DFT results

ZnSn3O4 (P4mm)
functional: LDA
calculated lowest direct band-gap energy E_dir: 1.638 eV

cinnabar (HgS) (P3221), -0.75% biaxial strain in the (10-10) plane
functional: GW (G0W0@PBE)
calculated lowest direct band-gap energy E_dir: 1.972 eV
observed: unstrained HgS (red HgS, P3121): band gap 2.1 eV

NaBr2F (P4/mmm)
functional: HSE06
calculated lowest direct band-gap energy E_dir: 1.807 eV

NaLiIr2O4 (P2/m)
functional: GW (G0W0@PBE)
calculated lowest direct band-gap energy E_dir: 2.690 eV